Computed values

| Formula | Symmetry | System | Functional | Remark | Result | measured |
|---|---|---|---|---|---|---|
| Au2Ge2BiSb | Pm, No. 6 | ε_[001] = +0.5%, uniaxial | GGA-PBEsol | doubtful: the k-mesh, or the interpolation on it, may be too coarse | strain-induced change in total energy 0.177 meV per atom; uniaxial stress σ (positive in tension) 0.146 GPa | - |
| TaTiCo4Al4 | Cmmm, No. 65 | - | GGA-PBEsol | - | average volume per atom 13.1 A^3/atom | - |
| Be3ZnSeTe3 | R3m | - | GGA-PBEsol | - | average volume per atom 22.2 A^3/atom | - |
| zinc-blende aluminum antimonide | - | - | GGA-PBEsol | - | highest Γ-point phonon frequency of the simulation cell 311.0 cm⁻¹ | - |
| ordered Au2Sn0.5Si0.5S3 | Cm, No. 8 | - | SevenNet-0+D3(BJ) (machine-learned potential) | - | bulk modulus B 21 GPa | - |
| V3Mo | Fm-3m, No. 225 | - | r²SCAN | - | room-temperature resistivity 17.6 micro-ohm cm | - |
| Ag2ZnSiS4 | I-4 | -0.8% uniaxial strain along [110] | HSE | - | calculated E_gap 2.79 eV | unstrained Ag2ZnSiS4 (monoclinic, Pc): band gap 3.28 eV (direct) |
| Ti2CoPb | F-43m, No. 216 | same cell size and shape as Ti2CoAl | r²SCAN | - | lowest optical-branch frequency at the BZ center (negative for an imaginary mode) 202.0 cm⁻¹ | - |